First-principles data

According to DFT (r2SCAN), orthorhombic Ti3FeIr2Ga2Al (Amm2, orthorhombic) (remark: metallic, and in good metals electrons carry most of the heat) has a K/G of 2.06, a speed of sound (longitudinal) of 5.56 km/s, a transverse speed of sound of 3.02 km/s, a Debye-averaged speed of sound of 3.37 km/s, a Debye temperature TD of 409 K and a κL,min of 1.1 W/m·K.

At the r2SCAN+U level, orthorhombic SrLaCoO4 (Cmcm, orthorhombic) shows a K/G of 1.69, a speed of sound (longitudinal) of 6.66 km/s, a transverse speed of sound of 3.83 km/s, a Debye-averaged speed of sound of 4.25 km/s, a Debye temperature TD of 542 K and a κL,min of 1.5 W/m·K.

At the DFT (r2SCAN) level, Pd16Se7 (I-43m) (remark: metallic, and in good metals electrons carry most of the heat) shows a K/G of 4.52, a speed of sound (longitudinal) of 4.18 km/s, a transverse speed of sound of 1.73 km/s, a Debye-averaged speed of sound of 1.95 km/s, a Debye temperature TD of 225 K and a κL,min of 0.64 W/m·K.

At the DFT (r2SCAN) level, KCd2Zn2P3 (R-3m) shows a K/G of 1.72, a speed of sound (longitudinal) of 4.50 km/s, a transverse speed of sound of 2.57 km/s, a Debye-averaged speed of sound of 2.86 km/s, a Debye temperature TD of 302 K and a κL,min of 0.67 W/m·K.

According to DFT (r2SCAN), cubic Hf4Ir7Ge6 (Im-3m, cubic) (remark: metallic, and in good metals electrons carry most of the heat) has a K/G of 2.13, a speed of sound (longitudinal) of 4.86 km/s, a transverse speed of sound of 2.61 km/s, a Debye-averaged speed of sound of 2.91 km/s, a Debye temperature TD of 345 K and a κL,min of 0.89 W/m·K.

At the DFT (r2SCAN) level, orthorhombic NdRu2B2 (Fddd, orthorhombic) (remark: metallic, and in good metals electrons carry most of the heat) shows a K/G of 3.07, a speed of sound (longitudinal) of 5.66 km/s, a transverse speed of sound of 2.70 km/s, a Debye-averaged speed of sound of 3.04 km/s, a Debye temperature TD of 368 K and a κL,min of 1.0 W/m·K.

According to DFT (r2SCAN), tetragonal Nb3Ir4Ga (P4/mmm, tetragonal) (remark: metallic, and in good metals electrons carry most of the heat) has a K/G of 2.35, a speed of sound (longitudinal) of 5.30 km/s, a transverse speed of sound of 2.76 km/s, a Debye-averaged speed of sound of 3.09 km/s, a Debye temperature TD of 370 K and a κL,min of 0.98 W/m·K.

At the r2SCAN+rVV10 level, trigonal tristrontium diantimonide (P-3m1, trigonal) shows a K/G of 2.03, a speed of sound (longitudinal) of 3.47 km/s, a transverse speed of sound of 1.89 km/s, a Debye-averaged speed of sound of 2.11 km/s, a Debye temperature TD of 187 K and a κL,min of 0.36 W/m·K.

According to r2SCAN+rVV10, rhombohedral tin disulfide (R-3m, rhombohedral) has a K/G of 1.58, a speed of sound (longitudinal) of 3.86 km/s, a transverse speed of sound of 2.26 km/s, a Debye-averaged speed of sound of 2.51 km/s, a Debye temperature TD of 262 K and a κL,min of 0.57 W/m·K.

At the DFT (r2SCAN) level, orthorhombic ZrTi2Sb (Cmcm, orthorhombic) (remark: metallic, and in good metals electrons carry most of the heat) shows a K/G of 2.78, a speed of sound (longitudinal) of 5.19 km/s, a transverse speed of sound of 2.56 km/s, a Debye-averaged speed of sound of 2.87 km/s, a Debye temperature TD of 315 K and a κL,min of 0.78 W/m·K.

According to r2SCAN+rVV10, trigonal CdZn4Te5 (P3m1, trigonal) has a K/G of 2.32, a speed of sound (longitudinal) of 3.69 km/s, a transverse speed of sound of 1.93 km/s, a Debye-averaged speed of sound of 2.16 km/s, a Debye temperature TD of 208 K and a κL,min of 0.44 W/m·K.

According to r2SCAN+U, triclinic CaY3Ti4O12 (P1, triclinic) has a K/G of 2.13, a speed of sound (longitudinal) of 7.72 km/s, a transverse speed of sound of 4.14 km/s, a Debye-averaged speed of sound of 4.63 km/s, a Debye temperature TD of 609 K and a κL,min of 1.7 W/m·K.

At the DFT (r2SCAN) level, tetragonal Au14ZnSn (P4/mmm, tetragonal) (remark: metallic, and in good metals electrons carry most of the heat) shows a K/G of 11.4, a speed of sound (longitudinal) of 3.03 km/s, a transverse speed of sound of 0.85 km/s, a Debye-averaged speed of sound of 0.97 km/s, a Debye temperature TD of 111 K and a κL,min of 0.39 W/m·K.

According to DFT (r2SCAN), tetragonal HfZrAu (I4mm, tetragonal) (remark: metallic, and in good metals electrons carry most of the heat) has a K/G of 2.39, a speed of sound (longitudinal) of 4.07 km/s, a transverse speed of sound of 2.11 km/s, a Debye-averaged speed of sound of 2.36 km/s, a Debye temperature TD of 256 K and a κL,min of 0.61 W/m·K.

According to r2SCAN+U, triclinic Ca2TiMoO6 (P-1, triclinic) has a K/G of 1.92, a speed of sound (longitudinal) of 8.27 km/s, a transverse speed of sound of 4.58 km/s, a Debye-averaged speed of sound of 5.11 km/s, a Debye temperature TD of 672 K and a κL,min of 1.9 W/m·K.

At the DFT (r2SCAN) level, YNi4Ga8 (I4/mmm) (remark: metallic, and in good metals electrons carry most of the heat) shows a K/G of 1.88, a speed of sound (longitudinal) of 5.32 km/s, a transverse speed of sound of 2.97 km/s, a Debye-averaged speed of sound of 3.31 km/s, a Debye temperature TD of 407 K and a κL,min of 1.1 W/m·K.

At the DFT (r2SCAN) level, orthorhombic CoCu2 (Cmcm, orthorhombic) (remark: metallic, and in good metals electrons carry most of the heat) shows a K/G of 2.88, a speed of sound (longitudinal) of 5.17 km/s, a transverse speed of sound of 2.52 km/s, a Debye-averaged speed of sound of 2.83 km/s, a Debye temperature TD of 375 K and a κL,min of 1.1 W/m·K.

At the DFT (r2SCAN) level, tetragonal Co2Ni9Pd (P4/mmm, tetragonal) (remark: metallic, and in good metals electrons carry most of the heat) shows a K/G of 2.22, a speed of sound (longitudinal) of 5.97 km/s, a transverse speed of sound of 3.16 km/s, a Debye-averaged speed of sound of 3.54 km/s, a Debye temperature TD of 473 K and a κL,min of 1.4 W/m·K.

According to DFT (r2SCAN), orthorhombic CaYPt2 (Pmn2_1, orthorhombic) (remark: metallic, and in good metals electrons carry most of the heat) has a K/G of 2.53, a speed of sound (longitudinal) of 3.70 km/s, a transverse speed of sound of 1.88 km/s, a Debye-averaged speed of sound of 2.11 km/s, a Debye temperature TD of 222 K and a κL,min of 0.52 W/m·K.

According to DFT (r2SCAN), monoclinic Ba2GaSn3 (Cm, monoclinic) (remark: metallic, and in good metals electrons carry most of the heat) has a K/G of 1.48, a speed of sound (longitudinal) of 3.54 km/s, a transverse speed of sound of 2.11 km/s, a Debye-averaged speed of sound of 2.34 km/s, a Debye temperature TD of 215 K and a κL,min of 0.41 W/m·K.

According to DFT (r2SCAN), Ti2RhGe2 (P4/mbm) (remark: metallic, and in good metals electrons carry most of the heat) has a K/G of 1.67, a speed of sound (longitudinal) of 6.32 km/s, a transverse speed of sound of 3.64 km/s, a Debye-averaged speed of sound of 4.05 km/s, a Debye temperature TD of 483 K and a κL,min of 1.2 W/m·K.

At the r2SCAN+U level, Li2NiW2O8 (P-1) shows a K/G of 1.87, a speed of sound (longitudinal) of 5.54 km/s, a transverse speed of sound of 3.10 km/s, a Debye-averaged speed of sound of 3.45 km/s, a Debye temperature TD of 472 K and a κL,min of 1.4 W/m·K.

According to DFT (r2SCAN), monoclinic NaCu2(SeO4)2(OH)2 (C2/m, monoclinic) has a K/G of 1.94, a speed of sound (longitudinal) of 4.48 km/s, a transverse speed of sound of 2.48 km/s, a Debye-averaged speed of sound of 2.76 km/s, a Debye temperature TD of 365 K and a κL,min of 1.0 W/m·K.

According to DFT (r2SCAN), tetragonal Ruddlesden-Popper Sr3Hf2O7 (I4/mmm) has a K/G of 1.69, a speed of sound (longitudinal) of 6.16 km/s, a transverse speed of sound of 3.54 km/s, a Debye-averaged speed of sound of 3.93 km/s, a Debye temperature TD of 478 K and a κL,min of 1.2 W/m·K.